BaSrPdAl(11-20) surface (R3m), film thickness 11.0 Å / r2SCAN / specific surface energy 0.6 J/m2